{"compound": "Al2O3 on cation-terminated In0.5Ga0.5As(001)", "system": "added Cl atom (bonded to 1 Ga at 2.26 Å; 0.5 Å into the amorphous Al2O3 from the interface) at a Ga dangling bond (backed by two As and one O) with added Cl (charge 0; 0.1 Å into the In0.5Ga0.5As from the interface) in a stack", "method": "HSE06", "remark": "one small model of the interface; the alloy is an ordered stand-in", "IAO atomic charge of chlorine in the electronic ground state [e]": -0.26}